Computed values

monoclinic gallium oxide, Ca_Ga-V_Ga associate, at Ga sites with 4 O neighbors (average 1.84 Å) and 6 O neighbors (average 2.00 Å), spin moment 0 μB in the -2 charge state and 1 μB in the -3 charge state, with the -2 charge state in a metastable structure by r2SCAN (remark: one charge is never the lowest (negative U); may be a broken-symmetry spin state; the pair isn't bound at some charges; an unsure charge correction; from an extrapolated curve; such values missed their lab check) => relaxation energy in charge state -2, from the equilibrium geometry of charge state -3 0.55 eV, Huang–Rhys factor S for relaxation in charge state -2 from the geometry of charge state -3 13
standard-density a-SiO2 network prepared by the bond-switch technique, one HF molecule, min.-energy site, 1 cell, d(center–nearest atom) = 2.49 Å in pristine glass, min. contact d(H···O) = 1.62 Å by r²SCAN on r²SCAN+rVV10 geometries (remark: not checked against measurements; the glass is a bond-switching model) => E_sol (vs. free gas, < 0 if bound) -0.43 eV
baddeleyite-type hafnium oxide, Sn_Hf-Zr_Hf associate, charge 0, atom: Sn with 7 O at 2.04 to 2.39 Å, part of the defect by r2SCAN => ground-state partial charge on tin from Bader analysis 2.56 e
H scission step AlH3(N(CH3)3)* → AlH2(N(CH3)3)* + H* on the Al termination of Ni2Al3(10-11) by rev-vdW-DF2 (remark: this method missed its lab check) => E_a from the adsorbed reactant 0.49 eV, E_a,app (from the gas-phase reactant) -1.58 eV
InMe3 adsorbed on GaAs(100)-(2×2), ending in As dimers with one H each, coverage 0.78 per nm², intact by r²SCAN+rVV10 (remark: at best metastable, as a reacted form is lower in r2SCAN+rVV10) => shortest bond length between an In atom of the adsorbate and an As atom of the surface 2.88 Å, largest In-C bond length change, adsorbed minus free molecule 0.029 Å
Ti substituting for Al at the coincidence interface of NiAl(110) with Ru(0001), substituting for Al 3.1 Å from the interface plane, one solute atom per 0.93 nm², matched at 8:15 surface cells, rotated by 30°, Ru strained by -0.2% and -2.2% by r2SCAN (remark: not checked against measurements; an idealized interface, with no sites tried inside the Ru) => impurity segregation energy with respect to a substitutional lattice site in bulk NiAl (negative if bound) -0.10 eV
GaN(10-10) slab with 9.1 HBr per nm² adsorbed on its originally bare surface, removal of one surface atom as GaBr3(g), A = 0.99 nm² per surface cell by RPBE//r²SCAN+rVV10 (remark: not checked against measurements; a rebuilt layer, which a real surface needn't reach; an upper bound) => energy required for removal at the least strongly held site found, any ligands being taken from the surface -0.24 eV
ZrSSe (S-Zr-Se from the top) on GaSe in the AbbA BaC stacking, stacking sequence read from the bottom up, capital letters denote anions, lattice-matched by strain by rev-vdW-DF2 (remark: not checked against measurements) => valence band edge referenced to the upper vacuum level -5.888 eV, CB edge position vs. top vacuum level -5.294 eV
aqueous equilibrium [Ce(C5H7O2)(H2O)6]³⁺ + H2O ⇌ [Ce(C5H7O2)(OH)(H2O)6]²⁺ + H⁺, ligand, in any protonation state: acetylacetonate by r²SCAN-D4/SMD//B3LYP-D4 with no outer waters and a literature proton hydration energy (remark: the same calculation in ωB97M-V/SMD missed its lab check; the method's mean absolute error on like measurements is 4.0 log units) => pKa (25 °C) -1.1
a-In–Ga–Zn–O with cation ratio In:Ga:Zn = 3:2:1, O atom (bonded to 2 In and 1 Ga; 3.38 Å from the defect) at an O vacancy (charge 0; the missing O was bonded to 3 In; nearest metals In at 1.7 Å, In at 2.0 Å, In at 2.3 Å, Ga at 3.0 Å and Ga at 3.5 Å) by LAK on r²SCAN geometries (remark: such values missed their lab check; a learned potential made the glass) => ¹⁷O quadrupolar coupling constant C_Q 5.12 MHz
cubic diamond (carbon), Be_C-V_C associate, overall spin moment 0 μB when the defect charge is 0, 1 μB when it is -1 by HISS (remark: other motions may carry the capture; the carrier moves to other atoms on the way, and a lower barrier may exist; the carrier changes its orbital on the way; such barriers missed their lab check, and real ones can be far lower) => hole capture barrier from Marcus theory (initial charge state -1) 2.26 eV
an intermediate of the gas-phase ligand exchange Ni(CH2CHCH2)Cp + SiF4 → NiCpF + SiF3CH2CHCH2, singlet, with both the old and the new bonds by r²SCAN-D4//ωB97X-D3(BJ) (remark: not checked against measurements) => H_rel (298 K, separated reactants as zero) 59.2 kJ mol⁻¹